DFT results

compound  symmetry  system  method  remark  result
orthorhombic Ti-Cr compound Ti$_{2}$Cr  Cmcm  at 4 GPa  DFT (r2SCAN)  -  maximum distance from Ti to its first-shell neighbors 3.045 angstrom; relative volume change -2.714 %
rhombohedral TiBaO$_{3}$  R3m  -  DFT (r2SCAN)  doubtful: two programs disagree under PBEsol  maximum distance from Ti to its first-shell neighbors 2.140 angstrom
orthorhombic Sc-Zr-Ti-Co compound Sc$_{3}$Zr$_{2}$TiCo$_{6}$  Cmmm  +1.2% biaxial strain in the (001) plane  DFT (r2SCAN)  doubtful  maximum distance from Ti to its first-shell neighbors 2.690 angstrom
C54 TiSi$_{2}$  Fddd  -1.2% biaxial strain in the (001) plane  DFT (r2SCAN)  -  maximum distance from Ti to its first-shell neighbors 2.746 angstrom; ε$_{zz}$ (z normal to the (001) plane) 0.304 %
orthorhombic Ti-Nb compound TiNb$_{5}$  Cmmm  -  DFT (r2SCAN)  -  maximum distance from Ti to its first-shell neighbors 2.887 angstrom
orthorhombic ordered Be$_{2}$Zr$_{0.5}$Ti$_{0.5}$  Immm  +1% biaxial strain in the (001) plane  DFT (r2SCAN)  -  maximum distance from Ti to its first-shell neighbors 3.097 angstrom; ε$_{zz}$ (z normal to the (001) plane) -0.470 %
triclinic TiAgF$_{6}$ (titanium silver fluoride)  P-1  +1.5% biaxial strain in the (001) plane  DFT (r2SCAN)  -  maximum distance from Ti to its first-shell neighbors 1.900 angstrom
TiO$_{2}$-II  -  -1.2% uniaxial strain along [010]  DFT (r2SCAN)  -  maximum distance from Ti to its first-shell neighbors 2.083 angstrom; average lateral strain 0.357 %
orthorhombic ordered Hf$_{0.5}$Ti$_{0.5}$Ge$_{2}$  Amm2  -2.4% biaxial strain in the (001) plane  DFT (r2SCAN)  -  maximum distance from Ti to its first-shell neighbors 3.016 angstrom; ε$_{zz}$ (z normal to the (001) plane) 1.926 %
Ti3Ru  Immm  -1% biaxial strain in the (001) plane  DFT (r2SCAN)  -  maximum distance from Ti to its first-shell neighbors 3.320 angstrom; ε$_{zz}$ (z normal to the (001) plane) 0.745 %
monoclinic MgLa$_{2}$TiO$_{6}$ (magnesium lanthanum titanium oxide)  C2/m  +1.2% uniaxial strain along [001]  DFT (r2SCAN)  -  maximum distance from Ti to its first-shell neighbors 1.960 angstrom; average lateral strain -0.335 %
orthorhombic ordered Zr$_{1.5}$Ti$_{1.5}$Te$_{2}$  Amm2  +1% uniaxial strain along [100]  r2SCAN+D3(BJ)  -  maximum distance from Ti to its first-shell neighbors 3.626 angstrom; average lateral strain -0.167 %
triclinic Ti-Ta-Cr-Mo compound Ti$_{4}$Ta$_{4}$CrMo  P-1  -1.2% biaxial strain in the (001) plane  DFT (r2SCAN)  -  maximum distance from Ti to its first-shell neighbors 3.410 angstrom; ε$_{zz}$ (z normal to the (001) plane) 1.113 %